compound & functional & remark & energy of the substitutional Ta above the most stable state of Ta there [eV] & energy of the pair of substitutional Ta and a vacancy on Ru sites above the most stable state of Ta there [eV] & energy of the Ta interstitial or interstitialcy above the most stable state of Ta there [eV] \\
\hline
Ta diffusion along the (21-31) twin boundary in hcp Ru & r²SCAN & this method missed its lab check & 0.00 & 1.05 & 1.59 \\